Calculated properties

We ran DFT-r2SCAN on a two-dimensional structure of NbSe$_2$ (niobium diselenide) (uniaxially strained by +1% along a shortest lattice vector) and found that its calculated band-gap energy is 0.00 eV.
We ran RPBE on ZrSi5C6 (P3m1) and found that its effective mass of electrons is 0.82 mₑ.
When Chevrel-phase LiMo6Se8 (R-3) (-3% biaxial strain in the (0001) plane) is calculated with PET-MAD-S 1.6 (machine-learned potential), the energy relative to the unstrained structure is 6.660 meV per atom and the mean in-plane stress σ$_∥$ (positive = tensile) is -1.776 GPa.
When Ag2PdPbO4 (I-4m2) (at 1.5 GPa) is calculated with MACE-MPA-0 (machine-learned potential), the volume is 13.9 Å³ per atom.
When LiAgClBr (P4/mmm) (+2.4% biaxial strain in the (100) plane) is calculated with MACE-MPA-0 (machine-learned potential), the energy relative to the unstrained structure is 3.516 meV per atom and the mean in-plane stress σ$_∥$ (positive = tensile) is 1.052 GPa.
When FePtNi$_3$ (I4mm, #107) is calculated with MS2, the net magnetization is 1.09 μB per atom.
We ran DFT-PBE on GaAlP$_2$ (P3m1, #156) (external pressure of 0.5 GPa) and found that its minimum optical phonon frequency ω$_{min}$ at the Γ point (imaginary modes negative) is 92.16 cm-1.
When SnGe$_3$Se$_4$ (Pm, #6) ([100] axis strained uniaxially by +1%) is calculated with HSE06@PBE, the calculated direct gap E$_g$,dir is 1.392 eV.